H/Si(111) (1 ML, one H on each top Si), surface Si atom (bonded to 3 Si, and to O of the adsorbate; level with the adsorbate-free surface's top heavy atom) beside reacted acetic acid (turned into C2H5O2 (with H from the slab, on Si)), at a coverage of 0.87/nm² by r2SCAN+rVV10 (remark: other products may be lower) → minimum Si–Si bond length 2.34 Å, Si-Si bond length (max) 2.36 Å, d(Si–O_ads) 1.67 Å